Relaxed structures from a DFT study of C on Si's site near the interface of SiO2 on the polar faces of 4H-SiC (model 3)

They can include metastable forms and reference structures, such as a clean host or a free molecule. Learned potentials proposed many of the starting structures, and made any amorphous part.

A periodic cell (C92H8O62Si118, charge +4), relaxed in r2SCAN:
280
Lattice="11.0972 0 0 -0.4268 11.089 0 -0.2774 0.1456 26.3739" pbc="T T T"
C 3.249 7.505 0.525
C 8.017 0.778 0.642
C 4.126 4.507 0.556
C 5.492 9.643 0.636
C 0.016 0.041 0.718
C 5.025 1.532 0.66
C 1.969 2.14 0.681
C 10.125 2.998 0.704
C 7.139 3.761 0.654
C 1.152 5.203 0.707
C 6.298 6.706 0.723
C 9.289 5.961 0.769
C 0.315 8.168 0.754
C 8.49 8.968 0.776
C 2.412 10.439 0.775
Si 3.725 2.774 1.2
Si 2.859 5.748 1.226
Si 9.733 1.258 1.258
Si 6.734 2.032 1.281
Si 0.691 3.506 1.331
Si 8.834 4.244 1.307
Si 5.848 4.982 1.274
Si -0.126 6.45 1.347
Si 8.007 7.199 1.319
Si 4.993 7.944 1.259
Si 1.997 8.648 1.349
Si 7.152 10.181 1.339
Si 4.194 10.895 1.257
Si 10.193 9.432 1.386
Si 1.563 0.532 1.616
C 3.713 2.76 3.129
C 2.879 5.732 3.143
C 9.721 1.268 3.18
C 6.72 2.016 3.175
C 0.746 3.487 3.205
C 8.853 4.23 3.199
C 5.854 4.976 3.168
C -0.101 6.454 3.227
C 8.008 7.209 3.206
C 4.998 7.937 3.164
C 2.03 8.672 3.227
C 7.156 10.154 3.214
C 4.161 10.888 3.171
C 10.165 9.419 3.259
C 1.604 0.538 3.391
Si 6.293 0.296 3.829
Si 8.426 2.506 3.824
Si 5.432 3.255 3.799
Si 2.458 4.005 3.809
Si 10.553 4.737 3.85
Si 7.565 5.471 3.823
Si 4.578 6.214 3.808
Si 6.709 8.427 3.828
Si 3.738 9.168 3.838
Si 3.34 1.049 3.863
Si 0.293 1.79 3.9
Si 1.604 6.941 3.851
Si 9.71 7.69 3.865
Si 0.751 9.879 3.936
Si 8.862 10.646 3.859
C 6.297 0.288 5.724
C 8.434 2.506 5.722
C 5.439 3.251 5.701
C 2.46 3.997 5.714
C 10.572 4.734 5.74
C 7.575 5.469 5.72
C 4.584 6.212 5.709
C 1.61 6.948 5.744
C 6.716 8.421 5.726
C 3.736 9.168 5.736
C 3.325 1.042 5.752
C 0.317 1.783 5.774
C 9.716 7.689 5.755
C 0.756 9.895 5.805
C 8.864 10.641 5.752
Si 6.722 2.015 6.34
Si 8.862 4.237 6.35
Si 5.864 4.977 6.339
Si 1.611 0.547 6.398
Si 9.71 1.277 6.378
Si 3.741 2.768 6.359
Si 0.759 3.509 6.378
Si 2.889 5.716 6.365
Si -0.094 6.461 6.38
Si 8.005 7.194 6.361
Si 5.012 7.929 6.361
Si 2.042 8.663 6.401
Si 10.141 9.408 6.408
Si 7.152 10.141 6.362
Si 4.17 10.887 6.371
C 6.72 2.016 8.226
C 3.733 2.77 8.244
C 8.87 4.245 8.235
C 5.859 4.982 8.23
C 8.011 7.199 8.248
C 1.605 0.549 8.293
C 9.715 1.276 8.255
C 0.762 3.51 8.269
C 2.882 5.721 8.26
C -0.09 6.472 8.274
C 5.008 7.928 8.254
C 2.034 8.67 8.293
C 10.143 9.415 8.3
C 7.155 10.135 8.253
C 4.162 10.886 8.256
Si 7.157 3.748 8.839
Si 10.992 0.05 8.936
Si 8.01 0.774 8.867
Si 5.006 1.527 8.871
Si 2.045 2.275 8.92
Si 10.15 2.997 8.879
Si 4.155 4.483 8.893
Si 1.185 5.234 8.917
Si 9.304 5.974 8.885
Si 6.31 6.705 8.873
Si 3.309 7.431 8.927
Si 8.445 8.909 8.926
Si 5.446 9.648 8.887
Si 2.461 10.393 8.92
Si 0.333 8.19 8.952
C 8.002 0.769 10.741
C 7.155 3.76 10.705
C 10.981 0.064 10.846
C 4.993 1.534 10.755
C 2.045 2.286 10.826
C 10.148 2.993 10.759
C 4.14 4.493 10.791
C 1.173 5.243 10.817
C 9.317 5.987 10.772
C 6.314 6.715 10.754
C 3.295 7.433 10.838
C 8.454 8.905 10.84
C 5.441 9.646 10.772
C 2.454 10.403 10.815
C 0.334 8.211 10.873
Si 6.715 2.03 11.299
Si 8.869 4.255 11.328
Si 5.861 4.996 11.337
Si 0.737 3.52 11.428
Si 5.014 7.922 11.415
Si 7.145 10.143 11.41
Si 4.167 10.895 11.405
Si 1.602 0.563 11.454
Si 9.66 1.3 11.451
Si 3.757 2.784 11.484
Si 2.861 5.712 11.502
Si -0.092 6.486 11.489
Si 8.014 7.165 11.459
Si 2.044 8.7 11.518
Si 10.14 9.442 11.541
C 6.723 2.003 13.106
C 8.912 4.257 13.146
C 5.852 4.998 13.158
C 1.613 0.587 13.328
C 0.723 3.516 13.299
C 5.028 7.88 13.285
C 7.144 10.111 13.281
C 4.199 10.884 13.279
C 9.622 1.305 13.372
C -0.062 6.49 13.406
C 8.031 7.11 13.379
C 3.803 2.78 13.451
C 2.855 5.686 13.46
C 2.084 8.722 13.452
C 10.154 9.464 13.496
Si 6.322 0.343 13.805
Si 3.363 1.024 13.934
Si 0.251 1.802 13.875
Si 8.274 2.673 13.899
Si 5.647 3.308 13.927
Si 10.523 4.757 13.912
Si 7.533 5.275 13.922
Si 4.613 6.152 13.92
Si 6.735 8.358 13.883
Si 3.858 9.172 13.996
Si 8.772 10.674 14.043
Si 2.4 3.921 14.067
Si 1.636 7.012 14.094
Si 9.708 7.69 14.058
Si 0.803 9.999 14.093
C 7.16 3.745 15.141
O 6.453 0.586 15.409
O 3.44 0.817 15.547
O 0.155 1.859 15.484
O 10.253 4.759 15.526
O 4.748 5.958 15.536
H 9.689 7.651 15.537
O 6.7 8.245 15.5
O 4.237 9.162 15.615
O 2.111 3.634 15.691
O 1.716 7.235 15.744
O 1.015 10.236 15.729
O 8.452 10.712 15.663
H 7.172 3.743 16.227
Si 5.559 8.767 16.533
Si 7.111 11.149 16.501
Si 2.416 0.142 16.605
Si 1.093 2.632 16.554
Si 10.489 4.8 17.13
Si 4.636 6.095 17.144
Si 1.737 6.781 17.302
O 6.299 9.983 17.299
O 1.776 1.425 17.369
O 7.896 1.264 17.491
O 0.45 5.935 17.547
O 5.19 7.568 17.547
O 0.126 3.425 17.552
O 3.097 6.02 17.63
O 5.398 4.881 17.849
O 2.732 10.444 17.797
O 9.201 5.188 17.988
O 1.659 7.953 18.538
Si 7.596 1.744 18.991
O 6.97 3.231 19.049
Si 5.612 4.084 19.241
O 10.126 7.493 19.236
Si 9.484 6.05 19.384
Si 2.871 10.486 19.391
O 4.392 3.07 19.567
O 6.561 0.714 19.719
O 4.178 9.608 19.729
O 8.994 1.729 19.809
C 1.586 8.274 19.774
O 8.019 6.195 20.04
O 3.138 0.821 20.099
O 1.632 9.53 20.069
O 10.411 5.012 20.281
O 5.691 5.154 20.456
O 6.013 7.808 20.59
O 1.564 7.422 20.742
Si 3.857 2.131 20.773
Si 6.685 6.363 20.877
Si 4.949 8.932 20.992
Si 6.32 0.621 21.329
Si 9.07 1.723 21.416
O 5.049 1.547 21.703
O 2.897 2.997 21.734
Si 10.371 4.486 21.794
O 5.647 10.166 21.776
O 3.808 8.196 21.884
O 10.129 0.634 21.975
O 7.631 1.252 22.028
O 9.449 3.173 21.973
O 2.841 5.678 22.035
Si 2.555 7.25 22.165
O 0.716 4.19 22.453
O 7.037 6.226 22.457
Si 2.313 4.232 22.583
O 9.675 5.631 22.691
O 8.704 9.614 23.237
Si 8.294 5.941 23.419
Si 9.473 11.029 23.4
O 2.028 7.631 23.687
O -0.148 10.971 24.093
O 2.764 4.171 24.162
O 8.631 7.242 24.31
Si 8.027 8.705 24.387
O 9.041 0.816 24.46
O 7.948 4.815 24.516
O 6.418 8.59 24.505
O 5.365 4.254 24.573
O 3.923 9.147 24.631
O 5.96 11.088 24.632
O 7.083 2.403 24.655
O 4.046 6.437 24.704
Si 3.135 7.757 24.944
Si 3.952 4.847 25.045
Si 7.588 0.978 25.147
Si 5.366 9.671 25.139
Si 6.815 3.883 25.161
Si 0.761 0.37 25.526
O 1.393 1.941 25.701
O 8.518 9.41 25.765
O 1.767 10.626 25.777
H 4.765 1.658 25.934
H 9.875 3.178 25.979
H 0.808 5.334 25.983
H 6.048 6.851 26.001
H 0.02 8.32 26.03
H 9.039 6.123 26.053

A periodic cell (C92H8O62Si118, charge -1, net moment 1 μB), relaxed in r2SCAN:
280
Lattice="11.0972 0 0 -0.4268 11.089 0 -0.2774 0.1456 26.3739" pbc="T T T"
C 4.123 4.511 0.609
C 3.289 7.497 0.616
C 0.045 0.057 0.74
C 8.037 0.792 0.656
C 5.031 1.528 0.69
C 1.962 2.189 0.74
C 10.132 3.018 0.716
C 7.125 3.758 0.686
C 1.161 5.23 0.74
C 5.519 9.647 0.672
C 9.303 5.971 0.793
C 6.317 6.71 0.76
C 0.342 8.178 0.787
C 8.517 8.983 0.815
C 2.421 10.416 0.839
Si 3.72 2.761 1.221
Si 9.776 1.266 1.257
Si 6.74 2.024 1.302
Si 0.73 3.505 1.32
Si 8.846 4.244 1.307
Si 5.848 4.984 1.302
Si 2.871 5.748 1.269
Si 8.034 7.207 1.337
Si 5.023 7.947 1.304
Si 4.196 10.886 1.271
Si -0.099 6.462 1.36
Si 2.035 8.664 1.376
Si 10.236 9.451 1.395
Si 7.182 10.189 1.356
Si 1.629 0.55 1.609
C 9.734 1.279 3.188
C 6.731 2.02 3.194
C 3.727 2.764 3.155
C 0.751 3.502 3.217
C 8.858 4.238 3.206
C 5.863 4.984 3.193
C 2.888 5.734 3.18
C -0.092 6.463 3.245
C 8.022 7.219 3.224
C 5.018 7.945 3.2
C 7.172 10.166 3.232
C 4.175 10.89 3.19
C 2.044 8.671 3.262
C 10.183 9.429 3.275
C 1.619 0.547 3.401
Si 6.306 0.299 3.84
Si 8.444 2.51 3.825
Si 5.441 3.257 3.81
Si 2.463 4.003 3.818
Si 10.569 4.738 3.848
Si 7.581 5.477 3.828
Si 4.589 6.218 3.828
Si 6.731 8.436 3.842
Si 3.349 1.05 3.874
Si 0.315 1.797 3.894
Si 1.615 6.947 3.867
Si 9.731 7.699 3.87
Si 3.749 9.172 3.855
Si 0.772 9.891 3.937
Si 8.885 10.656 3.861
C 6.306 0.295 5.734
C 8.442 2.513 5.726
C 5.448 3.256 5.712
C 2.467 4.001 5.724
C 10.578 4.741 5.744
C 7.584 5.477 5.725
C 4.593 6.218 5.724
C 6.729 8.43 5.736
C 3.335 1.046 5.762
C 0.325 1.79 5.775
C 1.617 6.953 5.759
C 9.726 7.698 5.761
C 3.746 9.175 5.75
C 0.766 9.904 5.811
C 8.874 10.65 5.755
Si 6.729 2.023 6.343
Si 8.87 4.244 6.348
Si 5.873 4.984 6.341
Si 1.616 0.556 6.397
Si 9.718 1.287 6.376
Si 3.747 2.774 6.361
Si 0.763 3.515 6.376
Si 2.893 5.722 6.368
Si -0.091 6.466 6.38
Si 8.014 7.202 6.36
Si 5.021 7.938 6.364
Si 2.047 8.673 6.403
Si 10.148 9.418 6.404
Si 7.162 10.151 6.364
Si 4.177 10.896 6.377
C 6.727 2.019 8.226
C 3.739 2.771 8.242
C 8.878 4.247 8.229
C 5.871 4.984 8.227
C 8.019 7.203 8.242
C 1.61 0.557 8.29
C 9.722 1.282 8.252
C 0.767 3.513 8.265
C 2.89 5.723 8.256
C -0.086 6.476 8.268
C 5.017 7.935 8.251
C 2.041 8.678 8.29
C 10.149 9.422 8.293
C 7.162 10.142 8.251
C 4.168 10.893 8.258
Si 7.165 3.752 8.832
Si 10.995 0.06 8.925
Si 8.014 0.783 8.859
Si 5.01 1.537 8.869
Si 2.046 2.285 8.916
Si 10.152 3.005 8.872
Si 4.161 4.486 8.878
Si 1.186 5.239 8.902
Si 9.303 5.978 8.874
Si 6.314 6.712 8.861
Si 3.312 7.44 8.912
Si 0.334 8.198 8.936
Si 8.447 8.916 8.913
Si 5.449 9.659 8.88
Si 2.462 10.406 8.913
C 8.007 0.77 10.729
C 7.172 3.752 10.694
C 6.321 6.714 10.736
C -0.111 0.068 10.833
C 4.999 1.535 10.752
C 2.048 2.294 10.824
C 10.152 2.994 10.75
C 4.156 4.482 10.765
C 1.18 5.244 10.795
C 9.319 5.981 10.756
C 3.302 7.436 10.816
C 0.339 8.213 10.85
C 8.456 8.905 10.822
C 5.444 9.652 10.762
C 2.456 10.415 10.805
Si 6.727 2.021 11.285
Si 8.889 4.247 11.319
Si 5.883 4.982 11.298
Si 1.606 0.568 11.444
Si 9.671 1.294 11.427
Si 0.741 3.524 11.412
Si 2.883 5.697 11.449
Si -0.085 6.479 11.446
Si 8.027 7.158 11.43
Si 5.025 7.92 11.383
Si 7.156 10.138 11.383
Si 4.173 10.894 11.395
Si 3.766 2.776 11.471
Si 2.052 8.705 11.48
Si 10.15 9.439 11.503
C 6.72 1.999 13.094
C 8.917 4.26 13.145
C 5.867 4.983 13.108
C 1.599 0.604 13.327
C 9.614 1.303 13.349
C 0.709 3.537 13.287
C 5.031 7.885 13.251
C 7.14 10.112 13.253
C 4.19 10.887 13.278
C 2.883 5.67 13.38
C -0.061 6.495 13.352
C 8.033 7.112 13.352
C 2.08 8.734 13.406
C 3.796 2.777 13.456
C 10.15 9.465 13.451
Si 6.325 0.334 13.775
Si 4.642 6.139 13.841
Si 6.743 8.353 13.835
Si 3.355 1.018 13.946
Si 0.232 1.82 13.855
Si 8.287 2.657 13.866
Si 5.652 3.303 13.891
Si 10.52 4.784 13.913
Si 7.539 5.268 13.883
Si 2.394 3.924 14.028
Si 1.665 6.985 13.958
Si 9.724 7.692 13.999
Si 3.855 9.161 13.963
Si 8.779 10.661 13.99
Si 0.79 10.002 14.056
C 7.165 3.732 15.109
O 6.455 0.547 15.388
O 4.891 5.932 15.44
O 0.036 1.971 15.457
O 10.231 4.929 15.549
H 9.72 7.671 15.48
O 6.71 8.238 15.457
O 3.393 0.79 15.563
O 1.843 7.103 15.563
O 4.233 9.13 15.59
O 8.461 10.658 15.619
O 2.057 3.666 15.654
O 0.927 10.267 15.693
H 7.165 3.725 16.194
Si 1.003 2.713 16.527
Si 5.555 8.721 16.489
Si 7.119 11.087 16.455
Si 2.313 0.173 16.618
Si 4.759 5.994 17.048
Si 10.569 5.014 17.147
Si 1.991 6.738 17.124
O 1.658 1.484 17.305
O 6.31 9.925 17.267
O 3.22 5.738 17.411
O 7.942 1.179 17.452
O 0.05 3.549 17.527
O 0.644 6.021 17.508
O 5.215 7.498 17.485
O 5.628 4.863 17.756
O 2.518 10.473 17.836
O 2.205 7.996 18.042
O 9.416 5.616 18.124
Si 2.418 9.314 18.931
Si 7.603 1.639 18.951
O 7.084 3.161 18.976
Si 5.78 4.102 19.191
O 6.519 0.65 19.634
O 4.485 3.285 19.604
Si 9.704 6.3 19.601
O -0.33 7.556 19.593
O 3.857 9.209 19.645
O 8.994 1.565 19.782
O 1.128 9.315 19.949
O 8.265 6.841 20.116
O 2.962 1.095 20.235
O 6.14 5.243 20.282
O 10.339 5.098 20.488
C 0.297 8.399 20.496
Si 3.815 2.259 20.761
O 5.834 7.815 20.769
Si 6.842 6.562 20.852
Si 4.619 8.868 21.019
Si 6.175 0.617 21.237
Si 9.009 1.594 21.39
O 5.152 1.766 21.639
O 0.794 7.768 21.609
O 5.284 10.204 21.651
O 3.163 3.341 21.833
O 9.307 3.097 21.895
Si 10.33 4.345 21.916
O 10.148 0.624 21.995
O 7.599 1.015 21.955
O 3.488 8.227 21.991
O 2.432 5.846 22.175
O 7.201 6.28 22.411
Si 2.164 7.412 22.424
O 0.676 3.909 22.462
Si 2.241 4.308 22.657
O 9.722 5.404 22.968
O 8.749 9.619 23.261
Si 9.514 11.039 23.431
Si 8.321 5.943 23.5
O 1.917 7.688 24.038
O -0.122 10.992 24.122
O 2.631 4.285 24.265
O 8.724 7.268 24.319
Si 8.085 8.719 24.422
O 9.047 0.827 24.457
O 6.477 8.597 24.532
O 5.25 4.135 24.626
O 7.749 4.943 24.606
O 7.14 2.436 24.658
O 3.982 9.115 24.69
O 5.981 11.091 24.66
O 4.072 6.44 24.761
Si 3.893 4.855 25.108
Si 3.168 7.76 25.094
Si 7.606 0.994 25.166
Si 6.729 3.871 25.208
Si 5.41 9.666 25.184
Si 0.834 0.388 25.551
O 1.371 1.964 25.698
O 8.559 9.43 25.792
O 1.757 10.547 25.791
H 4.763 1.654 25.964
H 9.887 3.188 25.991
H 0.839 5.374 26.015
H 6.054 6.855 26.039
H 9.064 6.138 26.079
H 0.074 8.333 26.063

A periodic cell (C92H8O62Si118, charge -2), relaxed in r2SCAN:
280
Lattice="11.0972 0 0 -0.4268 11.089 0 -0.2774 0.1456 26.3739" pbc="T T T"
C 4.122 4.519 0.578
C 3.287 7.507 0.613
C 0.041 0.066 0.735
C 8.035 0.801 0.66
C 5.032 1.537 0.685
C 1.961 2.197 0.736
C 10.133 3.025 0.715
C 7.131 3.772 0.673
C 1.16 5.236 0.734
C 5.519 9.659 0.682
C 9.302 5.981 0.783
C 6.318 6.721 0.757
C 0.343 8.185 0.782
C 8.515 8.985 0.806
C 2.417 10.425 0.832
Si 3.72 2.773 1.205
Si 9.773 1.273 1.253
Si 6.742 2.037 1.292
Si 0.73 3.512 1.317
Si 8.847 4.253 1.299
Si 5.847 4.991 1.283
Si 2.874 5.755 1.252
Si 8.034 7.213 1.335
Si 5.022 7.956 1.301
Si 4.195 10.895 1.267
Si -0.099 6.469 1.351
Si 2.036 8.672 1.37
Si 10.233 9.458 1.384
Si 7.184 10.195 1.352
Si 1.626 0.556 1.601
C 3.729 2.77 3.148
C 9.736 1.284 3.188
C 6.732 2.027 3.189
C 0.753 3.507 3.216
C 8.861 4.244 3.202
C 5.863 4.988 3.183
C 2.891 5.738 3.171
C -0.09 6.467 3.24
C 8.023 7.222 3.224
C 5.02 7.949 3.199
C 7.176 10.169 3.231
C 4.175 10.896 3.189
C 2.045 8.676 3.259
C 10.184 9.433 3.27
C 1.62 0.552 3.396
Si 6.31 0.303 3.835
Si 8.446 2.515 3.821
Si 5.443 3.262 3.804
Si 2.466 4.008 3.813
Si 10.571 4.743 3.845
Si 7.582 5.48 3.824
Si 4.591 6.221 3.822
Si 6.733 8.439 3.841
Si 3.35 1.056 3.869
Si 0.317 1.8 3.891
Si 1.618 6.951 3.86
Si 9.734 7.703 3.866
Si 3.751 9.176 3.852
Si 0.773 9.895 3.933
Si 8.888 10.66 3.86
C 6.311 0.295 5.732
C 8.446 2.514 5.724
C 5.452 3.257 5.709
C 2.472 4.001 5.722
C 10.581 4.742 5.743
C 7.587 5.477 5.724
C 4.597 6.218 5.721
C 6.732 8.431 5.736
C 3.749 9.176 5.75
C 3.338 1.047 5.76
C 0.329 1.79 5.774
C 1.621 6.953 5.755
C 9.729 7.698 5.76
C 0.769 9.904 5.809
C 8.879 10.65 5.755
Si 6.734 2.023 6.342
Si 8.873 4.244 6.348
Si 5.876 4.984 6.341
Si 1.62 0.556 6.396
Si 9.723 1.286 6.376
Si 3.751 2.774 6.36
Si 0.767 3.515 6.376
Si 2.898 5.721 6.368
Si -0.086 6.466 6.381
Si 8.018 7.202 6.361
Si 5.025 7.937 6.365
Si 2.05 8.671 6.403
Si 10.153 9.418 6.406
Si 7.167 10.151 6.365
Si 4.182 10.896 6.375
C 6.734 2.015 8.224
C 3.746 2.768 8.241
C 8.883 4.245 8.229
C 5.875 4.982 8.227
C 8.024 7.2 8.244
C 1.616 0.552 8.289
C 9.728 1.277 8.252
C 0.773 3.51 8.264
C 2.895 5.72 8.257
C -0.08 6.473 8.27
C 5.022 7.931 8.252
C 2.046 8.673 8.29
C 10.155 9.418 8.296
C 7.169 10.139 8.252
C 4.175 10.889 8.256
Si 7.168 3.749 8.833
Si 11.001 0.055 8.932
Si 8.021 0.779 8.864
Si 5.017 1.533 8.87
Si 2.054 2.279 8.916
Si 10.158 3 8.873
Si 4.166 4.483 8.885
Si 1.192 5.236 8.907
Si 9.31 5.976 8.878
Si 6.319 6.708 8.867
Si 3.318 7.436 8.918
Si 0.34 8.194 8.943
Si 8.454 8.912 8.921
Si 5.457 9.654 8.884
Si 2.469 10.401 8.914
C 8.018 0.763 10.735
C 5.011 1.526 10.749
C 10.161 2.986 10.748
C 7.173 3.748 10.694
C 6.328 6.707 10.742
C -0.101 0.06 10.841
C 2.06 2.281 10.82
C 4.16 4.478 10.774
C 1.187 5.236 10.799
C 9.326 5.977 10.757
C 3.31 7.428 10.82
C 8.465 8.899 10.831
C 5.455 9.643 10.766
C 2.467 10.404 10.802
C 0.345 8.205 10.858
Si 6.736 2.015 11.29
Si 8.891 4.24 11.312
Si 5.886 4.977 11.313
Si 1.62 0.555 11.449
Si 9.682 1.288 11.438
Si 0.755 3.51 11.411
Si 8.034 7.152 11.441
Si 5.033 7.91 11.395
Si 7.166 10.131 11.397
Si 4.183 10.885 11.395
Si 3.777 2.765 11.475
Si 2.886 5.694 11.467
Si -0.078 6.471 11.46
Si 2.061 8.696 11.488
Si 10.158 9.432 11.524
C 6.733 1.992 13.096
C 8.919 4.248 13.126
C 5.869 4.981 13.125
C 1.62 0.583 13.327
C 0.731 3.512 13.276
C 5.038 7.872 13.262
C 7.151 10.104 13.267
C 4.204 10.876 13.269
C 9.632 1.298 13.361
C 3.813 2.759 13.449
C 2.881 5.667 13.401
C -0.055 6.478 13.364
C 8.038 7.104 13.36
C 2.091 8.723 13.404
C 10.159 9.455 13.479
Si 6.333 0.327 13.781
Si 0.261 1.798 13.861
Si 8.3 2.653 13.87
Si 5.665 3.294 13.9
Si 10.534 4.745 13.892
Si 7.552 5.258 13.887
Si 4.638 6.129 13.875
Si 6.749 8.343 13.855
Si 3.373 0.998 13.954
Si 2.416 3.906 14.028
Si 1.663 6.987 14.001
Si 9.729 7.672 14.024
Si 3.864 9.154 13.964
Si 8.784 10.662 14.021
Si 0.812 9.986 14.077
C 7.179 3.727 15.114
O 6.441 0.556 15.389
O 0.127 1.901 15.465
O 10.243 4.761 15.498
O 4.83 5.912 15.479
H 9.716 7.632 15.502
O 6.706 8.227 15.473
O 3.438 0.739 15.563
O 2.131 3.614 15.643
O 1.807 7.195 15.6
O 4.24 9.139 15.584
O 8.445 10.706 15.644
O 0.984 10.232 15.709
H 7.192 3.738 16.2
Si 1.095 2.656 16.532
Si 5.551 8.724 16.504
Si 7.095 11.124 16.485
Si 2.385 0.11 16.652
Si 10.519 4.873 17.114
Si 4.641 6.019 17.091
Si 1.823 6.811 17.187
O 1.755 1.437 17.323
O 6.294 9.941 17.269
O 3.092 5.845 17.448
O 0.491 6.01 17.397
O 7.854 1.247 17.47
O 0.163 3.488 17.523
O 5.163 7.514 17.489
O 5.439 4.859 17.831
O 2.592 10.417 17.881
O 9.233 5.211 17.977
O 1.97 8.032 18.179
Si 7.51 1.708 18.978
O 6.899 3.193 19.063
Si 2.414 9.317 19.06
Si 5.524 4.045 19.248
O 10.111 7.513 19.257
Si 9.474 6.129 19.396
O 4.281 3.079 19.499
O 6.469 0.658 19.641
O 3.872 9.081 19.717
O 8.904 1.673 19.8
O 7.947 6.105 20.003
O 10.336 4.994 20.309
O 2.824 0.944 20.392
C 1.083 9.337 20.449
O 5.607 5.137 20.451
O 0.119 10.017 20.497
O 5.957 7.774 20.69
Si 3.674 2.17 20.777
Si 6.643 6.317 20.86
Si 4.755 8.794 21.037
Si 6.135 0.624 21.242
Si 8.936 1.689 21.41
O 1.264 8.344 21.462
O 5.046 1.722 21.636
O 5.353 10.177 21.64
O 3.059 3.369 21.759
Si 10.283 4.414 21.788
O 9.234 3.177 21.94
O 10.078 0.722 22.013
O 7.526 1.097 21.974
O 2.291 5.939 22.079
O 3.808 8.084 22.146
O 7.024 6.155 22.446
Si 2.305 7.527 22.376
O 0.603 3.985 22.452
Si 2.169 4.39 22.574
O 9.669 5.549 22.772
O 8.731 9.648 23.26
Si 8.271 5.929 23.419
Si 9.494 11.072 23.409
O 1.957 7.725 24
O -0.138 11.023 24.106
O 2.654 4.372 24.175
O 8.628 7.256 24.269
Si 8.062 8.728 24.396
O 9.038 0.831 24.483
O 6.452 8.628 24.536
O 5.291 4.209 24.604
O 7.864 4.879 24.577
O 7.095 2.431 24.667
O 3.954 9.177 24.729
O 5.961 11.115 24.672
O 4.103 6.488 24.774
Si 3.906 4.896 25.057
Si 3.171 7.792 25.081
Si 7.596 1.004 25.166
Si 6.761 3.895 25.183
Si 5.398 9.692 25.191
Si 0.821 0.407 25.534
O 1.364 1.982 25.694
O 8.567 9.4 25.783
O 1.744 10.566 25.787
H 4.769 1.661 25.96
H 9.888 3.195 25.99
H 0.837 5.375 26.009
H 6.057 6.876 26.035
H 9.052 6.149 26.067
H 0.076 8.342 26.058
